Simulation summary

- Rh [Fm-3m], mode I cleavage on (311), cleaved between atomic layers spaced 1.15 Å apart: DFT (r2SCAN) dangling-bond density of the as-cut surface 58.5 per nm², constrained (uniaxial-strain) modulus M normal to the plane 495 GPa
- RuO2 [P42/mnm], mode I cleavage on (101), rutile structure, cleaved between atomic layers 0.99 Å apart, both surfaces O-terminated: DFT (r2SCAN) dangling-bond density of the as-cut surface 16.4 per nm², constrained (uniaxial-strain) modulus M normal to the plane 499 GPa